Calculated properties

GGA-PBEsol gives the band of the Si-O stretch of OH bonded to Hf and Si (one mode per cell) at the reacting site before the step O-HfCl3* + Me2NNH2 → O-HfCl2(NHNMe2)* + HCl (earlier: HfCl4 binds at O-H and loses Cl as HCl) on alpha-cristobalite SiO₂ (101) surface carrying 4.9 × 10¹⁴ single silanols/cm² (lateral cell size 1.6 nm²) an average length of the bonds undergoing the stretching vibration of 1.685 angstrom.

GGA-PBEsol gives the band of the symmetric C-H stretch of CH3 bonded to Si (the lower in wavenumber of 2 such; one mode per cell) at the reacting site after the step SiMe2(NMe2)2 → SiMe2(NMe2)* + NMe2* on bare (1̄11) surface of monoclinic HfO₂ (lateral cell size 1.3 nm²) (remark: the product may have lower forms) an average length of the bonds undergoing the stretching vibration of 1.111 angstrom.